Calculated properties

[r2SCAN on HSE06 geometries] diamond (C), Ag_C, charge -2, spin 1/2, about Cs symmetry, nucleus: Ag with 12 C at 1.90 to 2.59 Å, part of the defect, 1.91 Å from the atom with the most spin: N↑ − N↓ in the atom's Voronoi cell = 0.215 electrons
[HSE06-D3(BJ)//r2SCAN+rVV10] clean Y2O3(111), bixbyite (D5_3) structure, reaction Y* + 3 HCl(g) + 2 N2H4(g) → Y vacancy holding 3 H + YCl3(N2H4)2(g) at a top Y atom (originally bonded to 5 O), 1.94 nm² surface cell (remark: not checked against measurements): overall reaction energy per atom removed = -3.02 eV
[transition-state theory on PBEsol] a single Au adatom at a B step (with a triangular microfacet) of Pd(111) (remark: the same calculation in r2SCAN+rVV10 missed its lab check on barriers; the program warned about an electronic state; the prefactor is assumed, and may be tenfold off): step-edge exchange rate per path for adatom descent at 25 °C = 62000 s⁻¹, step-edge exchange rate per path for adatom descent at 100 °C = 1.8e+06 s⁻¹, step-edge exchange rate per path for adatom descent at 250 °C = 8.5e+07 s⁻¹, step-edge exchange rate per path for adatom descent at 400 °C = 7.2e+08 s⁻¹
[DD-r2SCAN] baddeleyite-type HfO2, N_O–Vac_O, 4-fold Hf-coordinated O site (mean distance 2.20 Å) and 4-fold Hf-coordinated O site (mean distance 2.20 Å), total magnetic moment 1 μB for q = 0 and 0 μB for q = -1, metastable configuration for q = 0 (remark: such barriers missed their lab check, and real ones can be far lower): classical electron-capture energy barrier from the crossing of the configuration-coordinate curves, initial charge 0 = 0.35 eV, Marcus-theory energy barrier to electron capture, initial charge 0 = 0.31 eV
[ωB97M-V/SMD//B3LYP-D4] wet-etch step in which NH3 in water breaks the Ga-N bond of the GaN cluster model Ga(OH)2(H2O)-NHGa(OH)2(H2O), pathway with the entering group first bound to the metal, at 1 M etchant with 3 more explicit waters (remark: this method missed its lab check; includes the metal's uptake of water; the metal may hold too few waters; forms with a further bridge, which can be much lower, were left out): Gibbs free energy of the intermediate (bond intact, new non-water ligand on the metal) relative to the separated reactants at 25 °C = -20.2 kJ/mol
[LC-ωPBE-D3(BJ)/SMD//B3LYP-D4 with no outer waters] aqueous conversion of [Co(C2H8N2)(OH)(H2O)3]²⁺ (octahedral, singlet, ligand bound by 2 amine N) to [Co(C2H8N2)(OH)(H2O)3]²⁺ (octahedral, quintet, ligand bound by 2 amine N), ligand, in any protonation state: ethylenediamine (remark: not checked against measurements): ΔG° at 25 °C = 60.3 kJ/mol
[DD-RSH-CAM] tetragonal PbTiO3 in P4mm, Pt_Pb: ZPL (e⁻ capture at q = +1) = 3.44 eV, relaxation energy for electron capture in charge state +1 = 1.04 eV, average phonon energy for electron capture in charge state +1 = 72 meV, lower bound on the Huang–Rhys factor S for electron capture in charge state +1 = 14.5, classical electron capture barrier ΔEb (initial charge +1) = 1.37 eV, PL peak position for radiative electron capture by the +1 charge state = 2.39 eV
[r²SCAN] Ga7AlAs8 in F-43m, Sc_Ga, site 24g of an ordered alloy, 4 As neighbours, ⟨d⟩ = 2.46 Å: distance between Sc and its nearest neighbor As in the 0 charge state = 2.59 Å, distance of the Sc atom from the lattice site, charge 0 = 0.08 Å
[r2SCAN on r2SCAN+rVV10 geometries] α-cristobalite SiO2(101) with a surface OCH3 density of 4.9 nm⁻², surface C atom (bonded to 3 H, and to C of the adsorbate; 1.6 Å above the adsorbate-free surface's top heavy atom) beside reacted AlMe3 (split into C2H6Al (on O) and C2H6 (with CH3 from the slab, with no bond to the surface)), adsorbed at an areal density of 0.61/nm² (remark: other products may be lower): ground-state QTAIM charge of C = 0.14 e, QTAIM charge of C in the presence of the core hole, including the hole's charge = -1.10 e
[CCSD(T)//ωB97X-D3(BJ)] gas-phase ion-pair formation e⁻ + GaCl3(OMe2) → GaCl2(OMe2)⁺ + Cl⁻ + e⁻ (remark: not checked against measurements): thermochemical onset at 0 K = 7.48 eV
[DFT-LDA] monoclinic (P21/c) ZrO2 with La on 3.12% of the cation sites, Sc on 3.12% of the cation sites and compensating vacancies on 1.56% of the O sites, stress-free, one quasi-random Zr30LaScO63 cell: mean static dielectric constant at fixed strain = 19.8, lowest eigenvalue of the clamped static dielectric tensor = 16.5, ε2^S (static, ε1^S ≤ ε2^S ≤ ε3^S, principal values) = 20.7, ε_max^S (static, largest principal value) = 22.1
[r2SCAN with half a core hole] amorphous In-Ga-Zn oxide (In:Ga:Zn = 2:1:1), O atom (neighbours Ga at 1.81 Å (which has 4 O), In at 2.08 Å (6 O)), defect-free, quenched sample 8, 1 eV broadening, energy scale calibrated to ZnO's measured peak (remark: not checked against measurements; a learned potential made the glass): absolute height of the 1st of 3 peaks in the oxygen K-edge absorption spectrum = 1.03 Mb, absolute height of the 2nd of 3 peaks in the oxygen K-edge absorption spectrum = 0.96 Mb, O K-edge XAS peak height (absolute cross section, 3rd of 3 peaks) = 0.52 Mb